Simulation summary

- [AlMe2Cl]2 adsorbed on α-cristobalite SiO2(101) with 4.9 single silanols per nm², coverage 0.61 per nm², intact: r2SCAN+rVV10 (remark: partly dissociated, with a bond stretched by over 18%) shortest bond from adsorbate Al to surface O 1.92 angstrom, shortest H···Cl hydrogen-bond distance (surface O-H donor) 1.99 angstrom, largest adsorption-induced change in Al-Cl bond length 1.497 angstrom, largest adsorption-induced change in Al-C bond length 0.024 angstrom
- AlMe2Cl adsorbed on hydroxylated α-Al2O3(0001), with 5.1 terminal OH and 5.1 bridging OH per nm², not dissociated, surface concentration 0.73E14 cm-2: r2SCAN+rVV10 shortest bond from adsorbate Al to surface O 1.88 angstrom, shortest H···Cl hydrogen-bond distance (surface O-H donor) 2.17 angstrom, largest adsorption-induced change in Al-Cl bond length 0.129 angstrom, largest adsorption-induced change in Al-C bond length 0.013 angstrom
- AlCl₃ adsorbate on a hydroxylated TiO₂(001) anatase surface with a terminal OH coverage of 4.7 per nm², non-dissociative adsorption, θ = 0.78 nm⁻²: r2SCAN+rVV10 (remark: the real surface's reconstruction is left out) shortest bond from adsorbate Al to surface O 1.81 angstrom, shortest H···Cl hydrogen-bond distance (surface O-H donor) 2.27 angstrom, largest adsorption-induced change in Al-Cl bond length 0.068 angstrom
- AlMeCl2 adsorbed on Ir(111), with a quarter layer of O in fcc hollows (2×2), not dissociated, surface concentration 0.98E14 cm-2: rev-vdW-DF2 (remark: at best metastable, as a reacted form is lower in r2SCAN+rVV10) shortest bond from adsorbate Al to surface O 1.83 angstrom